Computed values

Within HSE06 with spin–orbit coupling, the junction between In₀.₆₈₇₅Ga₀.₃₁₂₅As₀.₂₅P₀.₇₅ and GaAs, (001) orientation, at the in-plane lattice constant of AlAs is found to have a conduction band discontinuity ΔEc (positive if higher in the second layer) of 0.128 eV, a valence band discontinuity ΔEv (positive if higher in the first layer) of -0.208 eV, a theoretical energy gap of the first layer of 1.35 eV and a theoretical energy gap of the second layer of 1.27 eV. the junction between GaN and In₀.₁₈₇₅Al₀.₃₇₅Ga₀.₄₃₇₅N, (101̄0) orientation, at the in-plane lattice constant of GaN was studied in HSE06 with spin–orbit coupling, where its conduction band discontinuity ΔEc (positive if higher in the second layer) equals -0.102 eV, its theoretical energy gap of the first layer equals 3.22 eV and its theoretical energy gap of the second layer equals 3.22 eV.